| Crystal | System | Theory | Slab LUMO energy relative to vacuum after the reaction step (any gaseous product removed) [eV] |
|---|---|---|---|
| α-cristobalite SiO2(101) with 4.9 single silanols per nm² | reaction O-B(NMe2)2* + H2O → O-B(NMe2)(OH)* + HNMe2 (co-reactant's ligand exchange; following O-H* + B(NMe2)3 → O-B(NMe2)2* + HNMe2; the grafted B is bonded to one O of the surface), 1.63 nm² cell | HSE06-D3(BJ)//r2SCAN+rVV10 | -0.93 |